{"formula": "amorphous SiO₂ with 4.1×10¹⁴ OH/cm²", "case": "MoF6 adsorbed on a full inhibitor layer of trimethoxy(propyl)silane (bound by Si(nPr)(OMe)3 + H* → SiC5H13O2* + CH4O; 2.8 per nm²), less one molecule per cell,, A = 1.45 nm² per cell", "xc": "rev-vdW-DF2//r2SCAN+rVV10", "remark": "not checked against measurements; one patch of a glass that a learned potential made; the slab has a lower form", "energy of molecular adsorption, with negative values meaning bound [eV]": -0.44}
{"formula": "amorphous TiO2 with 4.1 OH per nm²", "case": "(cyclopentadienyl)tris(dimethylamido)hafnium adsorbed, 1.46 nm² cell", "xc": "HSE06-D3(BJ)//r2SCAN+rVV10", "remark": "not checked against measurements; one patch of a glass that a learned potential made; the adsorbed molecule has a nearly broken bond", "energy of molecular adsorption, with negative values meaning bound [eV]": -1.97}
{"formula": "clean Ru(0001)", "case": "(cyclopentadienyl)tris(dimethylamido)hafnium adsorbed on a full inhibitor layer of 1,3-dimethylimidazol-2-ylidene (bound by IMe → C5H7N2* + ½ H2; 3.8 per nm²), A = 1.57 nm² per cell", "xc": "r2SCAN+rVV10", "remark": "not checked against measurements", "energy of molecular adsorption, with negative values meaning bound [eV]": -0.70}
{"formula": "bare Cu(111)", "case": "trimethoxy(phenyl)silane adsorbed, 1.48 nm² cell", "xc": "r2SCAN+rVV10", "energy of molecular adsorption, with negative values meaning bound [eV]": -1.53}
{"formula": "a-Al₂O₃ with 7.2 F/nm²", "case": "MoOCl4 adsorbed, A = 1.11 nm² per cell", "xc": "ωB97M-V//r2SCAN+rVV10", "remark": "not checked against measurements; includes a rearrangement of the surface; one patch of a glass that a learned potential made; the slab has a lower form", "energy of molecular adsorption, with negative values meaning bound [eV]": -1.32}
{"formula": "bare TiN(100)", "case": "MoCl5 adsorbed on a full inhibitor layer of butanal (bound by butanal → C4H7O* + ½ H2; 5.6 per nm²), less one molecule per cell,, 1.78 nm² cell", "xc": "r2SCAN+rVV10", "remark": "not checked against measurements; its electronic state is in doubt; the adsorbed precursor is ionized, so this holds only at about one per cell", "energy of molecular adsorption, with negative values meaning bound [eV]": -1.81}
{"formula": "clean W(110)", "case": "(tert-butylimido)tris(dimethylamido)tantalum adsorbed, A = 1.13 nm² per cell", "xc": "optB88-vdW//r2SCAN+rVV10", "remark": "not checked against measurements", "energy of molecular adsorption, with negative values meaning bound [eV]": -4.01}
{"formula": "amorphous HfO₂ with 6.7×10¹⁴ OH/cm²", "case": "H2O adsorbed on a full inhibitor layer of butylamine (bound by BuNH2 + OH* → C4H10N* + H2O; 4.2 per nm²), A = 1.19 nm² per cell", "xc": "r2SCAN+rVV10", "remark": "this method missed its lab check on layers' densities and losses; one patch of a glass that a learned potential made", "energy of molecular adsorption, with negative values meaning bound [eV]": -0.87}
{"formula": "clean Mo(110)", "case": "bis(acetylacetonato)dioxomolybdenum adsorbed on a full inhibitor layer of bis(dimethylamino)dimethylsilane (bound by SiMe2(NMe2)2 → SiC6H17N2* + ½ H2; 2.0 per nm²), less one molecule per cell,, A = 1.54 nm² per cell", "xc": "r2SCAN+rVV10", "remark": "not checked against measurements", "energy of molecular adsorption, with negative values meaning bound [eV]": -5.74}
{"formula": "a-MoO₃ surface (4.1 OH nm⁻²) representing the native oxide of molybdenum", "case": "HfCl4 adsorbed on a full inhibitor layer of butylphosphonic acid (bound by BuPO3H2 + OH* → PC4H10O3* + H2O; 3.4 per nm²), less one molecule per cell,, A = 1.46 nm² per cell", "xc": "r2SCAN+rVV10", "remark": "not checked against measurements; includes a rearrangement of the surface; one patch of a glass that a learned potential made; the reference layer relaxed to a lower form", "energy of molecular adsorption, with negative values meaning bound [eV]": -1.35}
{"formula": "Cu₂O(100) model of the Cu native oxide, with 5.6 bridging OH sites per nm²", "case": "pentakis(dimethylamido)tantalum adsorbed, A = 1.43 nm² per cell", "xc": "rev-vdW-DF2//r2SCAN+rVV10", "remark": "not checked against measurements", "energy of molecular adsorption, with negative values meaning bound [eV]": -0.85}
{"formula": "non-crystalline Si₃N₄ with 4.3 surface NH₂ and 4.3 surface NH per square nanometer", "case": "(tert-butyl)phosphine adsorbed, A = 1.16 nm² per cell", "xc": "ωB97M-V//r2SCAN+rVV10", "remark": "not checked against measurements; one patch of a glass that a learned potential made; the slab has a lower form", "energy of molecular adsorption, with negative values meaning bound [eV]": -0.58}
{"formula": "monoclinic ZrO₂(-111), hydroxylated (4.5 bridging OH per nm²)", "case": "tricarbonyl(trimethylenemethane)ruthenium adsorbed on a full inhibitor layer of butanal (bound by butanal + H* → C4H9O*; 3.0 per nm²), less one molecule per cell,, A = 1.33 nm² per cell", "xc": "r2SCAN+rVV10", "remark": "not checked against measurements", "energy of molecular adsorption, with negative values meaning bound [eV]": -0.98}